Crystal; Space group; Case; Functional; Computed bandgap energy [eV]
Cd2Zn3S3Te2; Cm; -; AM05+U; 0.68
NaAg2InCl6; R3; -3% biaxial strain in the (0001) plane; HSE06; 3.26